Calculated properties

When ZrSeTe (space group C2/m) is calculated with HSE (remark: doubtful: it includes the strain energy of another functional's geometry), the formation energy is -1.31 eV per atom.
We ran HSE on AlGa2NAs2 (space group Imm2) (ε_[100] = +1.5%, uniaxial) and found that its computed E_g^dir is 0.484 eV.
When Sr5S4Se (space group C2/m) is calculated with PET-OMat-S (machine-learned potential), the formation energy is -2.13 eV per atom.
When BaBiBO4 (space group C2/m) is calculated with LDA (remark: doubtful), the directional harmonic mean hole mass ⟨1/m_h*⟩⁻¹ is 2.738 m0.
We ran r²SCAN on Hf7Ir (space group I4/mmm) and found that its volumetric mass density is 14.55 g cm⁻³, its average nearest-neighbor distance is 2.925 angstrom, its lattice parameter along the a axis is 4.849 angstrom, its unit-cell parameter c is 13.99 angstrom and its mean distance d_avg of the 8 nearest atoms from the Hf site is 3.007 angstrom.
We ran HSE on HgSc4As4Se (space group R3m) (remark: without LO-TO splitting) and found that its highest optical phonon frequency at Γ is 306 cm^-1.
We ran GGA-PBEsol on TiTa7 (space group P4/mmm) (remark: without LO-TO splitting) and found that its highest optical phonon frequency at Γ is 211 cm^-1.
When Rb2AuCuSe2 (space group C2/m) is calculated with PET-OMAD-S (machine-learned potential), the K_0 is 17 GPa.
We ran PET-OMat-S (machine-learned potential) on SrZnInCd2 (space group C2) and found that its average volume per atom is 26.0 A^3/atom.
We ran r2SCAN+rVV10 on MgPb2S2Se (space group Immm) and found that its conduction-band effective mass is 0.24 m0.
When Pt3Pd3GeSi2 (space group P-62m) is calculated with PET-OMAD-S (machine-learned potential), the formation energy is -0.67 eV per atom.
When HfZrB4 (space group P6/mmm) is calculated with PET-OMAD-S (machine-learned potential) (remark: without LO-TO splitting), the highest optical phonon frequency at Γ is 750 cm^-1.
When BaCa2O3 (space group Immm) is calculated with AM05, the computed electronic band gap is 2.31 eV.
When Zr2Ge (space group I4/mcm) is calculated with GGA-PBEsol, the elastic tensor component C33 is 243.5 GPa, the elastic tensor component C44 is 110.2 GPa, the polycrystalline Poisson's ratio ν (Hill average) is 0.218, the longitudinal wave speed c_L in a polycrystal is 5.862 km/s, the isotropic aggregate V_S is 3.520 km/s and the Debye temperature from elastic constants is 431.2 K.
We ran LDA on Ga4Te3Se (space group P3m1) and found that its K_0 is 30 GPa.
When MgSn3O4 (space group I4mm) is calculated with LDA, the computed electronic band gap is 1.38 eV.